formula, system, functional, remark, height z (z = 0 at the top heavy atom of the adsorbate-free surface) [Å]
clean Ru(0001), "O atom (in C5O5W; bonded to C, and to Ru of the surface; O-C 1.21 Å, O-surface Ru 2.28 Å) of reacted W(CO)6 (split into C5O5W (on Ru) and CO (on Ru)), at a coverage of 0.99/nm²", r²SCAN+rVV10, other products may be lower, 2.2
"dried amorphous SiO2, with strained, exposed Si and 1.4 free OH per nm²", "C atom (in C5HF6O2; bonded to 3 F and C; C-F 1.33 to 1.35 Å, C-C 1.55 Å) of reacted hexafluoroacetylacetone (enol) (split into C5HF6O2 (on Si) and H (on O)), coverage 0.69 per nm²", r²SCAN+rVV10, "one small patch, and a learned potential made the glass; the surface is metastable, as it has a lower form; other products may be lower", 2.1
(2×1)-reconstructed Si(100) surface with each dimer atom capped by one Cl, "F atom (bonded to Si of the surface; F-surface Si 1.60 Å) of reacted F2 (split into 2 × F (on Si)), at a coverage of 0.85/nm²", r²SCAN+rVV10, other products may be lower, -0.2
bare RuAl(110), "F atom (in C4F3; bonded to C; F-C 1.31 Å; one of 2 alike) of reacted hexafluorobutadiene (split into 3 × F (on Al and Ru) and C4F3 (on Al and Ru)), coverage 1.00 per nm²", r²SCAN+rVV10, other products may be lower, 3.9
"p(2×1)-O/Mo(110) (0.5 ML, threefold hollow)", "O atom (bonded to C; O-C 1.15 Å; one of 3 alike) of intact adsorbed W(CO)6, at a coverage of 0.89/nm²", r²SCAN+rVV10, "at best metastable, as a reacted form is lower", 5.1
amorphous Al2O3 with 7.2 F per nm², "Cl atom (in Cl3Hf; bonded to Hf; Cl-Hf 2.33 Å) of reacted HfCl4 (split into Cl3Hf (on F and O) and Cl (on Al)), coverage 0.90 per nm²", r²SCAN+rVV10, "one small patch, and a learned potential made the glass; the surface is metastable, as it has a lower form; other products may be lower", -0.4
a-Si3N4 with 4.3 NH2/nm² and 4.3 NH/nm², "F atom (bonded to Si of the surface; F-surface Si 1.65 Å) of reacted XeF2 (split into Xe (with no bond to the surface) and 2 × F (on Si)), at a coverage of 0.86/nm²", r²SCAN+rVV10, "one small patch, and a learned potential made the glass; the surface is metastable, as it has a lower form; other products may be lower", -0.5
(2×2) phase of fcc-site O on Ir(111) at 1/4 ML coverage, "N atom (bonded to 2 C and Hf; N-C 1.36 to 1.46 Å, N-Hf 2.18 Å; one of 2 alike) of intact adsorbed HfCp(NMe2)3, at a coverage of 0.98/nm²", r²SCAN+rVV10, -, 2.3
bare a-InGaZnO4, "F atom (bonded to C; F-C 1.34 Å; one of 3 alike) of intact adsorbed hexafluoroacetylacetone (enol), at a coverage of 0.86/nm²", r²SCAN+rVV10, "one small patch, and a learned potential made the glass; at best metastable, as a reacted form is lower; a bond of the surface opens", 2.5
clean (110)-oriented NiAl surface, "O atom (in C3NiO3; bonded to C; O-C 1.14 Å) of reacted Ni(CO)4 (split into C3NiO3 (on Al and Ni) and CO (on Ni)), at a coverage of 1.08/nm²", r²SCAN+rVV10, other products may be lower, 4.4
clean m-HfO2(-111), "Mo atom (bonded to 2 O and 2 Cl, and to 2 O of the surface) of intact adsorbed MoO2Cl2, at a coverage of 0.76/nm²", r²SCAN+rVV10, -, 1.3